With GGA-PBEsol, we obtain for La3YFe4O12 [Im-3m] a mean density of states in a window of roughly ±0.4 eV centred on E_F of 0.464 states/eV per atom, a spin polarisation of the electronic states near the Fermi level of -61.69 % and a largest local spin magnetic moment μ_spin of 2.417 Bohr magnetons.